Computed values

| Formula | Symmetry | Case | Theory | Remark | Result |
|---|---|---|---|---|---|
| gaseous In(iPr-fmd)2 | - | name: bis(N,N'-diisopropylformamidinato)indium | B2GP-PLYP-D3(BJ)//ωB97X-D3(BJ) | not checked against measurements | vertical ionization energy 6.22 eV; adiabatic ionization energy 4.88 eV; vertical electron affinity 0.88 eV; adiabatic electron affinity (the anion is rearranged) 1.94 eV; anion vertical detachment energy (the anion is rearranged) 3.02 eV |
| Sb substituting for Si at the (111) twin boundary in MnP-type NiSi | - | substituting on the most compressed Si site, one solute atom per 1.14 nm² | r2SCAN | not checked against measurements | segregation energy from a substitutional site in bulk NiSi (negative if bound) -0.01 eV |
| single Pt atom adsorbed on unsupported monolayer h-BN with an O-substituted B vacancy (3 rim sites occupied by O) | - | - | RPBE on r2SCAN+rVV10 geometries | not checked against measurements | barrier to pass through the sheet from where it lands 2.22 eV |
| NH adsorbed on the (110) facet of Mo₅Si₃ with Si as the terminating layer | - | - | RPBE//rev-vdW-DF2 | the same calculation in rev-vdW-DF2 missed its lab check | formation energy (against NH3(g) and H2(g)) -0.40 eV |
| gas-phase dissociative ionization e⁻ + SiMe2(NEt2) → SiMe(NEt2)⁺ + CH3 + 2 e⁻ | - | - | B2GP-PLYP-D3(BJ)//ωB97X-D3(BJ) | not checked against measurements | thermochemical threshold energy at 0 K 9.30 eV |
| gas-phase reaction Ti(NMe2)3(acac) → Ti(NMe2)2(acac) + NMe2 | - | acac: acetylacetonato | ωB97M-V//PBE0-D3(BJ) | not checked against measurements | bond dissociation enthalpy at 298 K 254.5 kJ/mol; Gibbs energy of reaction at 298 K and 1 bar 197 kJ/mol; Gibbs energy of reaction at 500 K and 1 bar 157 kJ/mol; Gibbs energy of reaction at 700 K and 1 bar 117 kJ/mol |
| rutile-type TiO₂ with 1 Si substituted for Ti per 8 formula units | - | (110) film at 0% biaxial strain, space group C2/m | r2SCAN+rVV10 | not checked against measurements; for one orientation of the dopants | effective coordination number of Si 5.9; largest displacement of Si from its ideal site 0.00 Å; largest displacement of O from its ideal site 0.16 Å |
| clean Si(001)-2×1 | - | reaction SbH3(g) → SbH2* + H* (dissociative adsorption) at neighbouring atoms of two dimers in one row (bare Si and bare Si), 2.36 nm² cell | r2SCAN+rVV10 | this method missed its lab check on barriers; a state with two lone dangling bonds may have a lower, spin-polarized form | activation barrier (from the adsorbed state) 0.08 eV; transition-state energy (relative to the separated reactants) -0.58 eV; reverse barrier 1.95 eV |
| MoN | No. 62 | vacancy-assisted tungsten migration, on Mo's site, paired with a vacancy of Mo, axes b < c < a | PBEsol on r2SCAN geometries | not checked against measurements; the perfect host can distort, which makes this less sure | solute-vacancy binding energy (positive if they attract) 0.16 eV |
| gas-phase dissociative electron attachment e⁻ + AlH2(NHtBu) → AlH(NHtBu) + H⁻ | - | - | r2SCAN-D4//ωB97X-D3(BJ) | not checked against measurements | thermochemical threshold energy at 0 K 2.76 eV |
| bare Mo(110) slab | - | MoCl5 adsorbed on a full inhibitor layer of trimethoxy(phenyl)silane (bound by SiPh(OMe)3 → SiC9H13O3* + ½ H2; 1.3 per nm²), less one molecule per cell,, 1.54 nm² cell | optB88-vdW//r2SCAN+rVV10 | not checked against measurements; a better pose may have been missed; the adsorbed precursor is ionized, so this holds only at about one per cell | molecular adsorption energy (negative if bound) -1.20 eV |
| clean GaN(10-10) | - | neutral In atom on Ga's site, 1.32 nm² cell | HSE06-D3(BJ)//r2SCAN+rVV10 | r2SCAN+rVV10 missed its lab check | segregation energy from the sixth atomic layer to the top atomic layer (negative if favourable) -0.21 eV; segregation energy from the sixth atomic layer to the second atomic layer (negative if favourable) 0.05 eV; segregation energy from the sixth atomic layer to the third atomic layer (negative if favourable) -0.11 eV; segregation energy from the sixth atomic layer to the fourth atomic layer (negative if favourable) 0.00 eV |
| β-Si3N4 | P63/m | interstitial Fe, charge -2, spin 1, about Cs symmetry, nucleus: Si with 4 N at 1.79 to 1.89 Å and 1 Fe at 2.29 Å, 2.29 Å from the atom with the most spin, mean of 2 alike | DD-PBE0 on HSE06 geometries | - | net spin on the atom (in its Voronoi cell) -0.110 electrons |
| an isolated pair of neutral Mo and Bi atoms | - | lowest electronic state found | scalar-relativistic r2SCAN | - | energy of the next electron configuration found above the lowest (0.4 Å apart) 0.02 eV; energy of the next electron configuration found above the lowest (0.45 Å apart) 0.42 eV; energy of the next electron configuration found above the lowest (0.5 Å apart) 0.37 eV; energy of the next electron configuration found above the lowest (1.2 Å apart) 0.98 eV; energy of the next electron configuration found above the lowest (1.3 Å apart) 0.95 eV; energy of the next electron configuration found above the lowest (1.4 Å apart) 0.20 eV |
| reaction Ru(C2H5)Cp(CO)2* → RuCp(CO)2* + C2H5* on Ru(0001) precovered with 3.1 C2H5 per nm² | - | 1.59 nm² cell | harmonic transition-state theory on optB88-vdW//rev-vdW-DF2 | the same calculation in rev-vdW-DF2 missed its lab check on clean surfaces' barriers; the barrier may be too high, as the path starts above the reactants' lowest state; may be too fast, as any rise to the separated fragments isn't counted | log10 of the forward rate constant in s⁻¹ (200 °C) 6.6; log10 of the forward rate constant in s⁻¹ (300 °C) 7.8; log10 of the forward rate constant in s⁻¹ (400 °C) 8.6; log10 of the reaction probability per collision from the gas (300 °C, if the layer doesn't block it) 0.0 |
| GaN | - | iron interstitial (Feᵢ), charge +3, spin 5/2, about C3v symmetry, nucleus: Ga with 4 N at 1.93 to 2.05 Å, 3.99 Å from the atom with the most spin, mean of 3 alike | DD-PBE0 on HSE06 geometries | - | quadrupole coupling eQVzz/h of ⁶⁹Ga 33.7 MHz; net spin on the atom (in its Voronoi cell) 0.017 electrons |
| an interstitial N2 molecule in amorphous In-Zn oxide (In:Zn = 1:1) | - | charge 0, as an N2 molecule, with N bonded to no metal, and N bonded to Zn at 2.49 Å | r2SCAN | a learned potential made the glass | N-N bond length 1.096 Å; highest harmonic wavenumber of the defect's atoms, with the host held 2363 cm-1; mean Bader charge of that N -0.06 e |
| tetragonal (P42/nmc) HfO2 with Al on 6.25% of the cation sites and Ta on 6.25% of the cation sites | - | clamped to the polar phase's (001) plane at +2% biaxial strain, in its own lowest orientation, one quasi-random Hf28Al2Ta2O64 cell | r2SCAN+rVV10 | the tetragonal cell is distorted, and is tetragonal only on average | volume per cation site 33.97 Å³; mean in-plane stress (positive if tensile) 4.1 GPa |
| Pca2_1 HfO₂:(Gd,Ge) with 12.5% Gd and 6.25% Ge on the cation sublattice and 3.12% charge-compensating V_O on the O sublattice | - | stress-free, one quasi-random Hf26Gd4Ge2O62 cell, lowest unconstrained path found for polarization reversal in 32 formula units | HSE06 on r2SCAN+rVV10 geometries | 4f levels left out | computed band gap (at the transition state) 4.80 eV |
| tetragonal P42/nmc HfO₂ with Ga and Nb substituting 12.5% and 12.5% of the cations, respectively | - | stress-free, one quasi-random Hf24Ga4Nb4O64 cell | LDA | the same calculation in r2SCAN+rVV10 missed its lab check; the tetragonal cell is distorted, and is tetragonal only on average | energy relative to the polar Pca21 phase -1.8 meV per formula unit |
| amorphous indium gallium zinc oxide with an atomic ratio of In:Ga:Zn = 1:1:2 | - | In atom (bonded to 5 O at 2.07 to 2.24 Å), defect-free, quenched sample 3 | HSE06 on r2SCAN geometries | such values missed their lab check, which had only other elements; a learned potential made the glass | quadrupole coupling C_Q of ¹¹⁵In -230 MHz |
| Si-N hydrolysis reaction, assisted by H₂PO₄⁻, in aqueous etching of silicon nitride (modeled as a Si(NH₂)₃-N(SiH₃)₂ cluster) | - | 3 further explicit waters, etchant at 1 mol/L, associative path | r2SCAN-D4/SMD//B3LYP-D4 | this method missed its lab check | Gibbs energy of the reactant complex relative to the separated reactants (25 °C) 13.5 kJ/mol; Gibbs energy of the first transition state relative to the separated reactants (Si-O forms, 25 °C) 44.7 kJ/mol; Gibbs energy of the first intermediate relative to the separated reactants (adduct, 25 °C) 5.1 kJ/mol; Gibbs energy of the second intermediate relative to the separated reactants (adduct, 25 °C) -7.8 kJ/mol; Gibbs energy of the third transition state relative to the separated reactants (H transfer, 25 °C) 18.4 kJ/mol; Gibbs energy of the third intermediate relative to the separated reactants (adduct, 25 °C) 16.3 kJ/mol |
| Si₃₂P₄O₇₄ model of phosphosilicate glass with one phosphorus atom per eight silicon atoms | - | one HCl molecule, at one cell's bottleneck, in a ring of 8 Si and 8 O atoms, centred 2.17 Å from the nearest atom of the undisturbed glass, closest contact H to O 2.29 Å | rev-vdW-DF2 on r2SCAN+rVV10 geometries | not checked against measurements; the glass is a bond-switching model; for the intact gas, which may also react with the glass | barrier to permeation (highest point of the easiest path through the glass, relative to the free gas) 1.23 eV; barrier to diffusion (highest point of the easiest path through the glass, relative to the lowest site) 1.67 eV |
| the gas-phase dissociative ionization e⁻ + CH2NHMe → CH2=NH⁺ + CH3 + 2 e⁻ | - | parent molecule: methylaminomethyl radical | r2SCAN-D4//ωB97X-D3(BJ) | not checked against measurements | thermochemical threshold energy at 0 K 10.51 eV |